First-principles data

* GaPSe4 (No. 82), under biaxial strain of -3.6% in the (001) plane: PET-OMat-S (machine-learned potential) strain energy 2.916 meV per atom, mean in-plane stress σ∥ (positive = tensile) -0.469 GPa